monoclinic HfO₂, Hᵢ-Zr_Hf associate, μ_tot(q = 0) = 1 μB, μ_tot(q = -1) = 0 μB, q = 0 in a metastable atomic configuration by HISS + one-dimensional multiphonon theory with HSE06 coupling (remark: one charge is never the lowest (negative U); one vibration describes it poorly; the host also self-traps holes; other routes probably dominate; near or past the s-wave limit, so it only shows fast capture; depends on where the coupling is taken; such values missed their lab check badly, and real capture can be far faster) -> σ_p (direct multiphonon, 300 K, q = -1) 1.4e-17 cm²